SrY2O4 in #63; r2SCAN meta-GGA (remark: doubtful); hole eff. mass (directional harmonic avg.) 1.488 m₀
HfMoB4 in #191; r2SCAN meta-GGA; formation enthalpy -0.66 eV atom⁻¹